DFT results

compound & symmetry & functional & correction by AFQMC to the volume [%] \\
\hline
CdZnTe$_2$ & P-4m2 & AFQMC on the volume (against r2SCAN) & -1.8 \\
magnesite (MgCO3) & R-3c & AFQMC on the volume (against r2SCAN+rVV10) & 1.1 \\
wurtzite MgSe & P6$_3$mc & AFQMC on the volume (against r2SCAN) & -1.0 \\